DFT results

Calculations on an In atom (neighbours O at 2.08, 2.09, 2.12, 2.20 and 2.33 Å; nearest metal Zn at 2.94 Å; 7.58 Å from the defect) at an O vacancy holding one H (charge 0; as H on metal; the missing O was bonded to 2 In and 2 Zn; nearest metals Zn at 1.7 Å, Zn at 1.8 Å, Ga at 2.7 Å, In at 2.7 Å and Ga at 3.3 Å) in non-crystalline InGaZnO4 formed by cooling at 270 kelvin per picosecond with HSE06 on r2SCAN geometries (remark: not checked against measurements; a learned potential made the glass; it may ionize in a larger cell; this method's Ga and In couplings were 30 to 70% too small in two measured radicals; the isotropic part lacks core polarization; this form is never the stable one in HSE06) yield a ¹¹⁵In hyperfine tensor average (A_xx + A_yy + A_zz)/3 of 69.3 MHz, a principal hyperfine parameter A_ii of ¹¹⁵In (smallest in magnitude) of 68.3 MHz, a ¹¹⁵In hyperfine interaction along the principal axis of second-strongest coupling of 68.4 MHz and a ¹¹⁵In hyperfine coupling tensor principal component (largest in magnitude) of 71.2 MHz. With HSE06 on r2SCAN geometries, we obtain for an In atom (neighbours O at 2.11, 2.20, 2.20, 2.26, 2.31 and 2.34 Å; nearest metal Zn at 3.20 Å; 4.17 Å from the defect) at an O vacancy with one H 2.9 Å away (charge 0; as H on metal; the missing O was bonded to 3 In; the metals nearest to the vacant site are In at 2.1 Å, In at 2.5 Å, In at 2.6 Å, Ga at 2.7 Å and Ga at 3.1 Å) in amorphous In-Ga-Zn oxide (In:Ga:Zn = 2:1:3) (remark: not checked against measurements; a learned potential made the glass; the structure isn't a minimum in HSE06; it may ionize in a larger cell; this method's Ga and In couplings were 30 to 70% too small in two measured radicals; the isotropic part lacks core polarization; this form is never the stable one in HSE06) a ¹¹⁵In hyperfine tensor average (A_xx + A_yy + A_zz)/3 of 149 MHz, a principal hyperfine parameter A_ii of ¹¹⁵In (smallest in magnitude) of 147 MHz, a ¹¹⁵In hyperfine interaction along the principal axis of second-strongest coupling of 147 MHz and a ¹¹⁵In hyperfine coupling tensor principal component (largest in magnitude) of 154 MHz.